Simulation summary

## interstitial H in amorphous In-Ga-Sn oxide (In:Ga:Sn = 4:1:1), mean over samples
HSE06 + transition-state theory with r2SCAN prefactors results
remark: a learned potential made the glass; the activation energy is too high, to judge by measurements on In-Ga-Zn oxides
common logarithm of the defect's diffusion coefficient in cm² s⁻¹, charge state +1, 100 °C: -19.5
common logarithm of the defect's diffusion coefficient in cm² s⁻¹, charge state +1, 200 °C: -15.7
common logarithm of the defect's diffusion coefficient in cm² s⁻¹, charge state +1, 300 °C: -13.2
common logarithm of the defect's diffusion coefficient in cm² s⁻¹, charge state +1, 400 °C: -11.4

## H_i in a-InGaZnO<sub>4</sub> (quench rate 270 K/ps), sample mean
DD-PBE0 + transition-state theory with r2SCAN prefactors results
remark: a learned potential made the glass; the activation energy is too high, to judge by measurements
lg(D / cm² s⁻¹) at 100 °C, Fermi level at E<sub>C</sub>, with trapping at charge -1: -20.8

## interstitial hydrogen in amorphous indium tin oxide (In:Sn = 5:1), 155-atom cell, configuration 5
HSE06 + transition-state theory with r2SCAN prefactors results
remark: a learned potential made the glass; the activation energy is too high, to judge by measurements on In-Ga-Zn oxides
common logarithm of the defect's diffusion coefficient in cm² s⁻¹, charge state +1, 100 °C: -18.6
common logarithm of the defect's diffusion coefficient in cm² s⁻¹, charge state +1, 200 °C: -15.1
common logarithm of the defect's diffusion coefficient in cm² s⁻¹, charge state +1, 300 °C: -12.8
common logarithm of the defect's diffusion coefficient in cm² s⁻¹, charge state +1, 400 °C: -11.3

## interstitial hydrogen in amorphous gallium zinc oxide (Ga:Zn = 1:2), 156-atom cell, configuration 6
HISS + transition-state theory with r2SCAN prefactors results
remark: a learned potential made the glass; the activation energy is too high, to judge by measurements
lg(D / cm² s⁻¹) at 300 °C, Fermi level at E<sub>C</sub>, with trapping at charge -1: -14.8

## an O vacancy in amorphous In-Ga oxide (In:Ga = 3:1), 180-atom sample no. 3
r2SCAN + transition-state theory results
remark: a learned potential made the glass; not checked against measurements
lg(D / cm² s⁻¹) at 100 °C, Fermi level at E<sub>C</sub>, with trapping at charge 0: -18.7

## V_O in a-In<sub>2</sub>O<sub>3</sub>, 180-atom cell, configuration 6
HSE06 (relaxed in HSE06) + transition-state theory with r2SCAN prefactors results
remark: a learned potential made the glass; not checked against measurements; corrected for the glass's own relaxation
common logarithm of the defect's diffusion coefficient in cm² s⁻¹, charge state +2, 100 °C: -16.8

## V_O defect in amorphous In-Ga-Zn oxide, In/Ga/Zn = 2/3/1, 174-atom cell, configuration 8
HISS + transition-state theory with r2SCAN prefactors results
remark: a learned potential made the glass; not checked against measurements; corrected for the glass's own relaxation
common logarithm of the defect's diffusion coefficient in cm² s⁻¹, charge state +2, 100 °C: -21.6
common logarithm of the defect's diffusion coefficient in cm² s⁻¹, charge state +2, 200 °C: -17.0
common logarithm of the defect's diffusion coefficient in cm² s⁻¹, charge state +2, 300 °C: -14.0
common logarithm of the defect's diffusion coefficient in cm² s⁻¹, charge state +2, 400 °C: -12.0

## hydrogen interstitial (H_i) in a-In-Ga-Zn-O with In:Ga:Zn = 1:4:1, sample mean
r2SCAN + transition-state theory results
remark: a learned potential made the glass; the activation energy is too high, to judge by measurements
lg(D / cm² s⁻¹) at 100 °C, Fermi level at E<sub>C</sub>, with trapping at charge -1: -19.3
lg(D / cm² s⁻¹) at 200 °C, Fermi level at E<sub>C</sub>, with trapping at charge -1: -15.5

## hydrogen interstitial (H_i) in a-In-W-Zn-O with In:W:Zn = 3:1:2, sample mean
HISS + transition-state theory with r2SCAN prefactors results
remark: a learned potential made the glass; the activation energy is too high, to judge by measurements on In-Ga-Zn oxides
common logarithm of the defect's diffusion coefficient in cm² s⁻¹, charge state +1, 100 °C: -18.4
common logarithm of the defect's diffusion coefficient in cm² s⁻¹, charge state +1, 200 °C: -14.9
common logarithm of the defect's diffusion coefficient in cm² s⁻¹, charge state +1, 300 °C: -12.6
common logarithm of the defect's diffusion coefficient in cm² s⁻¹, charge state +1, 400 °C: -11.0

## V_O defect in amorphous In-Ga-Zn oxide, In/Ga/Zn = 10/1/1, 177-atom cell, configuration 7
DD-PBE0 + transition-state theory with r2SCAN prefactors results
remark: a learned potential made the glass; not checked against measurements; corrected for the glass's own relaxation
lg(D / cm² s⁻¹) at 200 °C, Fermi level at E<sub>C</sub>, with trapping at charge 0: -14.5

## interstitial H in amorphous In-W oxide (In:W = 14:1), mean over samples
HISS + transition-state theory with r2SCAN prefactors results
remark: a learned potential made the glass; the activation energy is too high, to judge by measurements on In-Ga-Zn oxides
lg(D / cm² s⁻¹) at 100 °C, Fermi level at E<sub>C</sub>, with trapping at charge -1: -19.6
lg(D / cm² s⁻¹) at 200 °C, Fermi level at E<sub>C</sub>, with trapping at charge -1: -15.8
lg(D / cm² s⁻¹) at 300 °C, Fermi level at E<sub>C</sub>, with trapping at charge -1: -13.3
lg(D / cm² s⁻¹) at 400 °C, Fermi level at E<sub>C</sub>, with trapping at charge -1: -11.5

## interstitial hydrogen in amorphous indium silicon oxide (In:Si = 5:1), 155-atom cell, configuration 3
HSE06 (relaxed in HSE06) + transition-state theory with r2SCAN prefactors results
remark: a learned potential made the glass; the activation energy is too high, to judge by measurements on In-Ga-Zn oxides
common logarithm of the defect's diffusion coefficient in cm² s⁻¹, charge state +1, 100 °C: -20.8
common logarithm of the defect's diffusion coefficient in cm² s⁻¹, charge state +1, 200 °C: -16.6
common logarithm of the defect's diffusion coefficient in cm² s⁻¹, charge state +1, 300 °C: -13.9
common logarithm of the defect's diffusion coefficient in cm² s⁻¹, charge state +1, 400 °C: -12.0

## hydrogen interstitial (H_i) in a-In-Ga-Zn-O with In:Ga:Zn = 1:1:4, 156-atom cell, configuration 5
DD-PBE0 + transition-state theory with r2SCAN prefactors results
remark: a learned potential made the glass; the activation energy is too high, to judge by measurements
common logarithm of the defect's diffusion coefficient in cm² s⁻¹, charge state +1, 100 °C: -18.2
common logarithm of the defect's diffusion coefficient in cm² s⁻¹, charge state +1, 200 °C: -14.4
common logarithm of the defect's diffusion coefficient in cm² s⁻¹, charge state +1, 300 °C: -11.9
common logarithm of the defect's diffusion coefficient in cm² s⁻¹, charge state +1, 400 °C: -10.2

## hydrogen interstitial (H_i) in a-In-Ga-Mg-O with In:Ga:Mg = 1:1:1, 154-atom cell, configuration 6
HSE06 + transition-state theory with r2SCAN prefactors results
remark: a learned potential made the glass; the activation energy is too high, to judge by measurements on In-Ga-Zn oxides
common logarithm of the defect's diffusion coefficient in cm² s⁻¹, charge state +1, 100 °C: -17.8
common logarithm of the defect's diffusion coefficient in cm² s⁻¹, charge state +1, 200 °C: -14.3
common logarithm of the defect's diffusion coefficient in cm² s⁻¹, charge state +1, 300 °C: -12.0
common logarithm of the defect's diffusion coefficient in cm² s⁻¹, charge state +1, 400 °C: -10.4

## interstitial H in amorphous In-Ga-Zn oxide (In:Ga:Zn = 3:1:1), mean over samples
HISS + transition-state theory with r2SCAN prefactors results
remark: a learned potential made the glass; the activation energy is too high, to judge by measurements
common logarithm of the defect's diffusion coefficient in cm² s⁻¹, charge state +1, 100 °C: -18.8